First-principles data

TiWAl4 in Amm2, (010) surface, 3.8 Å film by GGA-PBEsol → mean distance to the nearest neighbour 2.648 Å, distance between the film's outermost nuclei 2.172 Å, shortest distance between two atoms 2.486 Å
GeSSe in No. 156, nanosheet, 3 layers by LDA (remark: doubtful) → work function 5.8 eV
K3Cl2Br in No. 71, (001) face, 6.9 Å film by PBE+D3 → computed smallest direct gap 3.871 eV
face-centered cubic scandium by LDA → bulk modulus 59 GPa [observed: Sc (P63/mmc): bulk modulus 56.7 GPa (298 K)]
ZrN in P63/mmc, neutral O interstitial, 36-atom cell, Zr-rich by LDA (remark: doubtful: it includes the strain energy of another functional's geometry) → formation energy -1.7 eV
InAlN2 in No. 26, (010) face, 5.8 Å film by GGA-PBE → mean distance to the nearest neighbour 1.931 Å, distance between the film's outermost nuclei 3.608 Å, shortest distance between two atoms 1.876 Å
TiMo in No. 65, (010) face, 9.3 Å film by LDA → surface energy 2.6 J/m2
Sn3SiC4 in No. 215 by PET-MAD-S 1.6 (machine-learned potential) → formation energy 0.5 eV/atom
BaFe2P2O8 in No. 2, (100) face, 4.0 Å film by GGA-PBE → ionization potential 4.9 eV
monoclinic digallium triselenide, neutral selenium-site vacancy (VSe) (site 2 of 3), 30-atom cell, Ga-rich by PET-OMat-S (machine-learned potential) → formation energy 0.4 eV
PbSn in Pmma, (100) surface, 11.8 Å film by GGA-PBEsol → mean distance to the nearest neighbour 2.891 Å, distance between the film's outermost nuclei 10.09 Å, shortest distance between two atoms 2.839 Å
Sr2HfZrO6 in No. 14 by MACE-MPA-0 (machine-learned potential) → volume 14 Å³/atom
Pt3Ag2 in C2/m by PET-MAD-S 1.6 (machine-learned potential) → formation energy 0.0 eV/atom
HgP4 in No. 14, (010) face, 10.4 Å film by GGA-PBEsol → surface energy 0.6 J/m2
Hf3Rh3Si2Ge in No. 143, gallium substitutional on silicon (GaSi) (next to 3 Hf and 6 Rh), 1 in 6 by GGA-PBE → density of states within about 0.4 eV of the Fermi level 0.560 states/eV per atom
Ru2AlGe in P4/mmm by GGA-PBE → bulk modulus 213 GPa
gold in No. 225, neutral single vacancy (VAu), 27-atom cell, from the pure elements by GGA-PBEsol (remark: doubtful) → formation energy 0.5 eV [observed: Au (fcc, Fm-3m): vacancy formation energy 0.94 eV (monovacancy, quenching)]
Co2Cu2Al in No. 44, (110) face, 8.3 Å film by r²SCAN (remark: doubtful: it includes the strain energy of another functional's geometry) → surface energy 1.6 J/m2
rock-salt lanthanum monotelluride, iodine substitutional on tellurium (ITe), 1 in 16 by rSCAN → density of states within about 0.4 eV of the Fermi level 0.693 states/eV per atom
Nb4AsP3 in No. 9, sulfur substitutional on phosphorus (SP) (site 2 of 3), 1 in 12 by r²SCAN (remark: doubtful: it includes the strain energy of another functional's geometry) → substitution energy -0.3 eV
rock-salt sodium fluoride in No. 225 by PET-MAD-S 1.6 (machine-learned potential) → bulk modulus 54 GPa [observed: bulk modulus 46.4 GPa (villiaumite, static compression)]
niningerite (magnesium sulphide), (001) face, 10.4 Å film by GGA-PBE → electron affinity 2.7 eV
alpha-PbO2-type germania by HSE06@PBE → computed band gap 3.5 eV [observed: GeO2 (rutile, P42/mnm): optical gap 5.35 eV (direct-allowed transition)]
ZrSiC2 in No. 160, (11-20) face, 4.9 Å film by r²SCAN → ionization potential 3.6 eV